{"formula": "KCoN", "sg": "P42/mmc", "xc": "r²SCAN", "calculated smallest direct gap [eV]": 0.84}
{"formula": "YHfRhAs2", "sg": "R3m", "xc": "HSE06", "calculated smallest direct gap [eV]": 0.77}